- intermetallic CaPd4In6 (#121): r2SCAN meta-GGA volume 22 Å³/atom
- intermetallic Y3CrAl3Sn2 (#189): r2SCAN meta-GGA nearest neighbours (Cr–Al) 2.74 Å, nearest neighbours (Al–Sn) 2.89 Å, nearest neighbours (Y–Cr) 2.90 Å
- C12H12CdCl2N4 (P-1): r2SCAN+rVV10 shifted to the HSE06 gap refractive index at long wavelengths 1.80, electronic permittivity 3.24, refractive index at 589 nm 1.84, birefringence at long wavelengths 0.326, birefringence at 589 nm 0.367, Abbe number 26
- intermetallic LaMgZn (#51): r2SCAN meta-GGA formation energy -0.2 eV/atom
- EuY2Te4 (europium yttrium telluride) (#10): r2SCAN+rVV10 formation energy -1.8 eV/atom
- K4NiAs2 (potassium nickel arsenide) (#166): r2SCAN+rVV10 electron mass (in the ab plane) 2.5 m_e, electron mass (along c) 2.9 m_e
- intermetallic Er4NiGa12 (#229): r2SCAN meta-GGA elastic constant (C11) 165 GPa, elastic constant (C12) 51.0 GPa, elastic constant (C44) 62.0 GPa
- Tl2CuHgBr6 (thallium copper mercury bromide) (#12): r2SCAN+U+rVV10 sizes of spin moments (with spin-orbit coupling, Cu) 0.44 μB
- intermetallic CaLaAg3 (#63): r2SCAN meta-GGA plasma frequency 3.62 eV, rms Fermi velocity 4.38 ×10⁵ m/s, resistivity times mean free path 18.3 ×10⁻¹⁶ Ω m², lowest plasma frequency 3.32 eV, highest plasma frequency 4.13 eV, resistivity times mean free path along best axis 14.3 ×10⁻¹⁶ Ω m²
- Ba2Sr3As3 (barium strontium arsenide) (#193): r2SCAN+rVV10 density 4.65 g/cm³
- Sc4Fe2In5 (P2/m): r2SCAN meta-GGA field gradient Vzz (Fe) 2.57 ×10²¹ V/m², field gradient's asymmetry (Fe) 0.55
- RbTaMoO6 (rubidium tantalum molybdenum oxide) (#74): r2SCAN shifted to the HSE06 gap refractive index at long wavelengths 2.23, electronic permittivity 4.99, refractive index at 589 nm 2.37, birefringence at long wavelengths 0.041, birefringence at 589 nm 0.062, Abbe number 12
- Y6CP2Te3 (#12): r2SCAN meta-GGA colour CIELAB (L*) 64, colour CIELAB (a*) -2, colour CIELAB (b*) 2, colour CIELAB (C*) 3
- intermetallic FeRh3Al4 (#123): r2SCAN meta-GGA elastic constant (C11) 352 GPa, elastic constant (C12) 109 GPa, elastic constant (C13) 124 GPa, elastic constant (C33) 294 GPa, elastic constant (C44) 110 GPa, elastic constant (C66) 126 GPa
- TiTe3 (titanium telluride) (#63): r2SCAN+rVV10 states at the Fermi level per eV per atom of its element (Ti 3d) 0.37, states at the Fermi level per eV per atom of its element (Te 5s) 0.012, states at the Fermi level per eV per atom of its element (Te 5p) 0.24
- LaIr4In2Ge4 (I-42m): r2SCAN meta-GGA interband ε2 (0.5 eV) 3.7, interband ε2 (0.75 eV) 2.8, interband ε2 (1 eV) 5.4, interband ε2 (1.25 eV) 8.9, interband ε2 (1.5 eV) 11, interband ε2 (2 eV) 10
- C20H20I2N8 (#2): r2SCAN+rVV10 field gradient Vzz (I) 133 ×10²¹ V/m², field gradient's asymmetry (I) 0.01, quadrupole coupling size (I) 2219 MHz, highest NQR line (I) 666 MHz
- intermetallic CaMgAu4Zn2 (#166): r2SCAN meta-GGA field gradient's asymmetry (Zn) 0.00, quadrupole coupling size (Zn) 12.5 MHz, highest NQR line (Zn) 3.76 MHz
- intermetallic Rb2CaYbBi2 (#115): r2SCAN+rVV10 elastic constant (C11) 37.5 GPa, elastic constant (C12) 5.4 GPa, elastic constant (C13) 13.0 GPa, elastic constant (C33) 30.5 GPa, elastic constant (C44) 6.1 GPa, elastic constant (C66) 15.1 GPa
- Ag5OF4 (#87): r2SCAN meta-GGA mean Bader charge (Ag) 0.79 e, mean Bader charge (O) -0.97 e, mean Bader charge (F) -0.74 e
- intermetallic LaAg3Ga2 (#65): r2SCAN meta-GGA resistivity times mean free path along worst axis 16.4 ×10⁻¹⁶ Ω m²
- intermetallic Mg4Rh3Pt (#139): r2SCAN meta-GGA permittivity at 633 nm (ε1) -8.4, permittivity at 633 nm (ε2) 15
- C11H18N4O2S2 (#2): r2SCAN+rVV10 mean electron effective mass 15.00 m_e
- CuPt-type GaInAs2: HSE06 hybrid DFT computed least direct gap 0.50 eV, computed band gap with spin-orbit coupling 0.37 eV, computed least direct gap with spin-orbit coupling 0.37 eV; vs experiment: Ga0.5In0.5As (alloy, F-43m): band gap 0.81 eV, band gap 0.72 eV (polycrystal, 300 K, direct, n = 5e16 to 2.5e18 cm-3, photoconductivity)